Q: What does hybrid DFT (HSE06) give for CaTi(BO3)2 (space group R-3)?
A: The theoretical direct band gap is 4.91 eV.

Task: estimate the DFT (r2SCAN) result for the (10-10) facet of InAlO$_{3}$ (space group #194).
Answer: ionisation energy 5.8 eV

Q: What does DFT (r2SCAN) give for the (21-30) facet of YZrRe$_{4}$ (space group #186)?
A: The E$_{vac}$ − E$_{F}$ is 3.8 eV.

Task: estimate the HSE06+D3 result for Cs₂GaAsS (space group No. 12).
Answer: net spin moment 0.0 μ_B/atom

Task: estimate the r2SCANh result for Ag15AuB16O32 (space group P1).
Answer: theoretical band gap E$_{g}$ 2.5 eV

Task: estimate the DFT (r2SCAN) result for KNaTiGeO₅ (space group P1, #1).
Answer: V/N 18 A^3/atom

Task: estimate the DFT (r2SCAN) result for Fe2P-type MnFeP.
Answer: formation energy -0.5 eV atom⁻¹

Q: What does hybrid DFT (HSE06) give for BeB$_{2}$O$_{4}$ (space group #82)?
A: The V/N is 7 A^3/atom.